Compound & System & Method & Remark & Density of states at the Fermi level in cation plane 7 [per eV per cation] & Density of states at the Fermi level in cation plane 8 [per eV per cation] \\
\hline
wurtzite Al$_{0.67}$Sc$_{0.33}$N(0001) thin-film capacitor with its top and bottom Pt(111) electrodes shorted together & 8 cation planes thick, ordered alloy with zigzag chains of the rarer cation, fcc Pt strained to fit the film, abrupt single-domain model, with Al in place of all the outermost cations at its top interface, polarized away from the top interface, planes counted from the interface that the polarization points away from & r2SCAN+rVV10 & not checked against measurements & 0.010 & 0.017 \\